r2SCAN predicts that an interstitial S atom in MoN [No. 62] (competing low-energy geometry, S_N plus the kicked-out N in an off-lattice position, S coordination: 6 Mo + 6 N, d(S–nearest ideal N site) = 0.06 Å) has a vibrational energy ħω of S in the fixed host (lowest of three modes) of 49 meV, a vibrational energy ħω of S in the fixed host (middle of three modes) of 56 meV and a vibrational energy ħω of S in the fixed host (highest of three modes) of 58 meV.